With r2SCAN-D4//PBE0-D3(BJ), we obtain for the gas-phase reaction Sn(NMe2)3(OH) → Sn(NMe2)2(OH) + NMe2 (remark: not checked against measurements) a BDE at 298 K of 179.9 kJ mol⁻¹.